We ran r2SCAN+rVV10 on the (111) surface of MgCu2-type BaPd₂ (same facet, different termination) and found that its surface energy per unit area is 1.08 J/m². We ran HSE on YGaHf₂Se₆ (P-31m, No. 162) and found that its calculated bandgap is 0.08 eV. When η-Hf3N2 (R-3m) is calculated with r²SCAN, the density is 13.50 g/cm^3, the formation energy with respect to competing phases is -28 meV atom⁻¹, the cohesive energy (E_coh) is 7.34 eV per atom and the DOS(EF) is 0.25 per eV per atom. We ran RPBE on the (110) surface of CrFeP₂ (Pmc2₁, No. 26) and found that its RPBE-calculated hydrogen adsorption energy ΔE_H* is -0.24 eV.